Calculations on Si3V5 in I4/mcm, #140 with RPBE yield a formation energy of -0.57 eV per atom. As measured, it has a formation enthalpy of -462.2 kJ/mol (tetragonal).

Calculations on ZnSeO3 in Pbca with HSE06 yield a formation energy of -1.11 eV per atom. As measured, ZnSeO3 (phase not stated) has a formation enthalpy of -155.9 kcal/mol, or -1.352 eV/atom (298 K).